First-principles data

MgZrGe (I4/mmm) by PBE => magnetic moment 0.00 μ_B/atom
Ca₂ReTcO₆ (P1̄) by r2SCAN => largest atomic magnetic moment 1.54 Bohr magnetons, spontaneous magnetization 0.00 T
Ti₃MoB₆ (Amm2) by r2SCAN => ρ 5.49 g/cm3, signed distance to the hull of all other phases (positive above) 11 meV atom⁻¹, cohesive energy 6.69 eV per atom, D(EF) 0.10 per eV per atom
BaCd(CO3)2 (R-3c) by r2SCAN => ρ 4.43 g/cm3, signed distance to the hull of all other phases (positive above) 29 meV atom⁻¹, cohesive energy 5.49 eV per atom